At the DFT-r2SCAN level, Si substituting for Hf neighboring an O-site vacancy in monoclinic hafnium dioxide (P2_1/c, No. 14) (q = 0, 3-fold coordinated O site, host O–Hf bond lengths 2.04–2.14 Å) (remark: such values missed their lab check) shows an initial-state O 1s core-level shift ΔE_B with respect to the perfect crystal for the atom at 2.0 Å from the defect centre of 0.47 eV, an initial-state O 1s core-level shift ΔE_B with respect to the perfect crystal for the atom at 2.1 Å from the defect centre of 0.37 eV, an initial-state O 1s core-level shift ΔE_B with respect to the perfect crystal for the atom at 2.7 Å from the defect centre of 0.28 eV, an initial-state ΔE_B(O 1s), defective minus perfect crystal, for a single atom 2.8 Å from the defect centre (lower signed value of 2 site types there) of -0.73 eV, an initial-state chemical shift of the oxygen 1s binding energy, referenced to the perfect lattice, for the atom with the higher value of 2 distinct kinds lying 2.8 Å from the centre of the defect of -0.54 eV and an initial-state ΔE_B(O 1s), defective minus perfect crystal, for a single atom 2.9 Å from the defect centre (lower signed value of 2 site types there) of 0.11 eV.
According to DFT-r2SCAN, S substituting for O neighboring a Si-site vacancy in low quartz (silicon dioxide) (in the q = 0 charge state) (remark: such values missed their lab check) has an initial-state O 1s core-level shift ΔE_B with respect to the perfect crystal for the atom at 3.6 Å from the defect centre of 0.21 eV, an initial-state ΔE_B(O 1s), defective minus perfect crystal, for a single atom 3.8 Å from the defect centre (lower signed value of 2 site types there) of 0.02 eV and an initial-state chemical shift of the oxygen 1s binding energy, referenced to the perfect lattice, for the atom with the higher value of 2 distinct kinds lying 3.8 Å from the centre of the defect of 0.11 eV.